Calculated properties

HSE06 on r²SCAN+rVV10 geometries predicts that an Gd_Hf–V_O pair at the 180° domain wall lying in the (100) plane of the polar o-phase (Pca2₁) of Hf0.5Zr0.5O2 (flipped tetragonal pattern, in-register polar layers, cation layers alternate along c, pair at (0, 0, 0) and (0.25, -0.25, 0.25) of nonpolar parent cell, total charge +1, O site CN 3, DW area 51 Å²/pair) (remark: not checked against measurements; uncorrected for its images' field, which can attract the wall) has a size of its energy difference between the two domains of 0.007 eV.